NiCuAs2 (01-12) (P-3m1, trigonal), ISPIN = 1 by r²SCAN => work function 4.92 eV